Simulation summary

1. a-InGaZnO4, H atom (neighbours Ga at 1.75 Å (which has 4 O), In at 2.00 Å (4 O); nearest O at 2.41 and 2.52 Å) at interstitial H (charge -1; as H on metal; nearest metals Ga at 1.8 Å, In at 2.0 Å, Zn at 2.3 Å, Ga at 2.9 Å and In at 3.2 Å): r2SCAN (remark: such values missed their lab check, which had only other elements; a learned potential made the glass; usually not the lowest form at this charge; includes a lasting rearrangement of the glass) nuclear quadrupole coupling constant C_Q of ²H 0.051 MHz, quadrupolar asymmetry 0.13
2. BH3* → BH2* + H* on Mo(110) already carrying 2.9 × 10¹⁴ (CH3)3CN/cm², slab area 1.75 × 10⁻¹⁴ cm² per cell: r²SCAN+rVV10//rev-vdW-DF2 (remark: the same calculation in rev-vdW-DF2 missed its lab check on clean surfaces' barriers; the barrier may be too high, as the path starts above the reactants' lowest state; the clean surface's cell may differ in width) change in transition-state energy from the clean surface, with both energies relative to the gas 0.16 eV